{"compound": "ZrSiO4", "space_group": "I41/amd", "system": "interstitial P", "method": "r²SCAN", "remark": "the guest may have taken a host atom's site", "net atomic charge of P from Bader analysis, defect charge state +5 [e]": 3.91}